Simulation summary

| Crystal | Space group | Functional | Result |
|---|---|---|---|
| CoSn3Te | P2_1, No. 4 | r2SCAN+rVV10 | bulk modulus 65 GPa |
| Yb3Ni7B2 | P6_3/mmc, No. 194 | DFT (r2SCAN) | mean Bader basin volume (Yb) 14.5 Å³; mean Bader basin volume (Ni) 13.6 Å³; mean Bader basin volume (B) 7.9 Å³ |
| Ca3Zn8In | R3m, No. 160 | DFT (r2SCAN) | states at the Fermi level 0.38 per eV per atom |
| Mn4NiPd5 | C2/m | DFT (r2SCAN) | states at the Fermi level 0.37 per eV per atom |
| Ti2V4Al3C3 | C2/c, No. 15 | DFT (r2SCAN) | reflectance (450 nm) 46 %; reflectance (550 nm) 47 %; reflectance (633 nm) 46 %; reflectance (650 nm) 46 % |
| C6H18N2O10Te2V2 | P21/c | r2SCAN+U+rVV10 | nearest neighbours (N–H) 1.05 Å; nearest neighbours (H–C) 1.09 Å; nearest neighbours (V–O) 1.63 Å; nearest neighbours (H–O) 1.78 Å; nearest neighbours (O–Te) 1.90 Å |
| Ca2PdCu4Ge3 | P-4m2, No. 115 | DFT (r2SCAN) | resistivity times mean free path along worst axis 43.9 ×10⁻¹⁶ Ω m² |
| BaPt2Sn2 | P21/m | DFT (r2SCAN) | absorption of a small sphere in water (400 to 700 nm) 28 μm²/μm³; absorption of a small sphere in water (700 to 1350 nm) 4.8 μm²/μm³ |
| K2NiSe2 | Immm, No. 71 | r2SCAN+rVV10 shifted to the HSE06 gap | refractive index at long wavelengths 2.24; electronic permittivity 5.01; refractive index at 589 nm 2.39; birefringence at long wavelengths 0.581; birefringence at 589 nm 0.761; onset of direct absorption at 1 per μm 3.04 eV |
| K3PuO4(OH)2·2H2O | P2_1/c, No. 14 | DFT (r2SCAN) | formation energy -1.68 eV/atom |
| CuFeICl3 | P1, No. 1 | r2SCAN+U+rVV10 | hole mass (at 3° from [1−10]) 3.1 m_e; hole mass (at 15° from [11−1]) 12 m_e; hole mass (at 4° from c) 25 m_e |
| TlAgSO4 | P6_3, No. 173 | DFT (r2SCAN) | electron density of states mass 2.0 m_e; effective density of conduction states at 300 K 7.2e+19 per cm³; distance to the next conduction band 0.83 eV; hole mass 3.9 m_e; hole density of states mass 14 m_e; effective density of valence states at 300 K 1.4e+21 per cm³ |
| La2Pt3Ga4Al | P-4m2, No. 115 | DFT (r2SCAN) | quadrupole coupling size (Al) 6.40 MHz; highest NQR line (Al) 1.92 MHz |
| Ba6RhCuAu2 | R3, No. 146 | DFT (r2SCAN) | volume 41.7 Å³/atom |
| C24H28Nd2O26 | P-1, No. 2 | r2SCAN+rVV10 | volume 9.5 Å³/atom |
| SrPd4Pt | Cmmm, No. 65 | DFT (r2SCAN) | permittivity at 633 nm (ε1) -8.7; permittivity at 633 nm (ε2) 18 |